Simulation summary

Crystal	Symmetry	Case	Functional	Result	experiment
HfNb2Mo3N6	P-6m2	P-6m2 order with 17% unlike pairs	DFT-PBEsol	density 9.917 g cm⁻³; average nearest-neighbour interatomic distance 2.159 Å; a-axis lattice constant 2.951 Å; length of lattice vector c 32.69 Å	-
Cd2 Pb1 S2 Se1	P3m1, #156	-	DFT-PBEsol	density 5.611 g cm⁻³; average nearest-neighbour interatomic distance 2.601 Å; a-axis lattice constant 4.169 Å; length of lattice vector c 11.31 Å; Pb-site bond length averaged over the 4 nearest neighbours 2.897 Å	-
N2 V1 Zr1	R-3m, #166	-	DFT-PBEsol	density 7.000 g cm⁻³; average nearest-neighbour interatomic distance 2.134 Å; a-axis lattice constant 3.086 Å; length of lattice vector c 14.68 Å; V-site bond length averaged over the 6 nearest neighbours 2.106 Å	-
In1 Pd1	P3m1, #156	-	DFT-PBEsol	density 9.782 g cm⁻³; average nearest-neighbour interatomic distance 2.688 Å; a-axis lattice constant 3.178 Å; length of lattice vector c 8.588 Å; Pd-site bond length averaged over the 12 nearest neighbours 2.951 Å	-
Hf1 Ni2 W1	Pmmm, #47	-	DFT-PBEsol	density 14.27 g cm⁻³; average nearest-neighbour interatomic distance 2.619 Å; a-axis lattice constant 2.749 Å; unit-cell parameter b 3.694 Å; length of lattice vector c 5.496 Å; Ni-site bond length averaged over the 14 nearest neighbours 2.846 Å	-
cubic strontium stannate	Pm-3m, #221	-	DFT-PBEsol	density 6.306 g cm⁻³; average nearest-neighbour interatomic distance 2.199 Å; a-axis lattice constant 4.061 Å; Sn-site bond length averaged over the 6 nearest neighbours 2.031 Å	SrSnO3 (orthorhombic, Pnma): density 6.56 g/cm³ (powder, X-ray density)
Cl6 Cs2 Ge1 Sn1	P4/mmm, #123	-	DFT-PBEsol	density 3.590 g cm⁻³; average nearest-neighbour interatomic distance 2.863 Å; a-axis lattice constant 5.372 Å; length of lattice vector c 10.74 Å; Cs-site bond length averaged over the 12 nearest neighbours 3.798 Å	-
C1 Si5	Cmc21, #36	-	DFT-PBE	density 2.339 g cm⁻³; average nearest-neighbour interatomic distance 2.086 Å; a-axis lattice constant 3.532 Å; unit-cell parameter b 10.07 Å; length of lattice vector c 12.17 Å; C-site bond length averaged over the 4 nearest neighbours 2.005 Å	-